{"formula": "MgHfPt₂Sb₂", "sg": "I4̄2d, no. 122", "xc": "DFT (r2SCAN)", "enthalpy of formation [eV/atom]": -0.96}
{"formula": "Cu₇Zn₂Al", "sg": "Cmmm, no. 65", "xc": "DFT (r2SCAN)", "enthalpy of formation [eV/atom]": -0.13}
{"formula": "CdBe₅Se₆", "sg": "Cm, no. 8", "xc": "hybrid DFT (HSE06)", "enthalpy of formation [eV/atom]": -0.86}
{"formula": "YAuO₂", "sg": "R3̄m, no. 166", "xc": "DFT (r2SCAN)", "enthalpy of formation [eV/atom]": -2.44}
{"formula": "Ga₆W₈Mo₃Te₅Se₆S₁₇", "sg": "P3, no. 143", "xc": "r2SCAN+rVV10", "enthalpy of formation [eV/atom]": -0.73}
{"formula": "Li₄Pd₂GeTe", "sg": "P4̄m2, no. 115", "xc": "r2SCAN+rVV10", "enthalpy of formation [eV/atom]": -0.66}
{"formula": "ThOBr2", "sg": "R3m", "xc": "vdW-DF-cx", "enthalpy of formation [eV/atom]": -2.63, "measured": "ThOBr2 (phase not stated): formation enthalpy = -1187.4 kJ/mol (298.15 K)"}
{"formula": "Rb₄Zn₆Ga₄SnBi₁₂", "sg": "I4̄3m, no. 217", "case": "non-spin-polarized", "xc": "DFT (r2SCAN)", "enthalpy of formation [eV/atom]": -0.18}
{"formula": "Ti₃SnO", "sg": "Cmcm, no. 63", "xc": "DFT (r2SCAN)", "enthalpy of formation [eV/atom]": -1.31}
{"formula": "SnMoO₄", "sg": "Pnna, no. 52", "xc": "DFT (r2SCAN)", "enthalpy of formation [eV/atom]": -1.87}
{"formula": "CuTaO₃", "sg": "R3̄c, no. 167", "xc": "r2SCAN+U", "enthalpy of formation [eV/atom]": -2.36}
{"formula": "ordered Hg₀.₁₂₅Cd₀.₈₇₅S₂", "sg": "R3̄, no. 148", "xc": "r2SCAN+rVV10", "enthalpy of formation [eV/atom]": -0.45}
{"formula": "Rh₂MoO₆", "sg": "P4₂/mnm, no. 136", "xc": "r2SCANh", "enthalpy of formation [eV/atom]": -1.44}
{"formula": "VFeSi₄", "sg": "P6₂22, no. 180", "xc": "DFT (r2SCAN)", "enthalpy of formation [eV/atom]": -0.21}
{"formula": "In₂HfO₅", "sg": "Pnma, no. 62", "xc": "hybrid DFT (HSE06)", "enthalpy of formation [eV/atom]": -2.27}
{"formula": "InSnI₃", "sg": "R3c, no. 161", "xc": "r2SCAN+rVV10", "enthalpy of formation [eV/atom]": -0.47}